Computed values

Formula; Space group; Case; Functional; Result
monoclinic Ba2 Br2 C1 N2; C2/m; (010) face, 4.6 Å thick layer; r²SCAN+SOC; electron affinity χ 1.53 eV
orthorhombic Al2 As3 In2 N1; Amm2; Cd-for-In substitution (next to 2 As and 2 N), x_Cd = 25%; r²SCAN+D4; near-Fermi-level density of states (DOS, window half-width ≈ 0.4 eV) 0.238 states/eV per atom